ordered HfSn0.5Si0.5O4 in P-1, no. 2
functional: PBEsol
remark: doubtful: the cell and its end members may not have kept one structure
mixing enthalpy with respect to R-3 Sn3SiO8 and R-3 Hf3SiO8: 0.516 meV per atom